formula  symmetry  functional  remark  energy of mixing from CSi3 and CGe3 in the Pmmn structure [meV/atom]
C2Ge5Si  Pm, no. 6  MACE-MPA-0 (machine-learned potential)  doubtful: it relaxed to a cell whose proportions differ from the given one's by over 8%  8.150